Y-segregated Σ5(310) GB in Cu by PBE -> work of separation per unit area 2.87 J/m², grain boundary segregation energy -2.04 eV per solute, weakest-bound solute segregation energy -2.04 eV, excess free volume per unit boundary area 1.37 angstrom
type-B CoSi₂/Si interface with 1/3 ML P in plane 2 and a doping concentration of 3 × 10²⁰ cm⁻³ by DFT-PBE -> work of separation per unit area 2.61 J/m²
TiC-gated stack of 3-nm-thick HfO₂ on 0.7-nm-thick SiO₂ with 2 O at the second atomic plane and with 3 of the O-plane sites and 4 of the contact-plane sites left empty by PBEsol rigid separation -> work of separation per unit area 9.52 J/m²
WC-gated 2.3 nm HfO₂ on 0.5 nm SiO₂ IL (Y ×1 in cap plane, N ×3 in O plane) by DFT-PBE -> work of separation per unit area 7.02 J/m²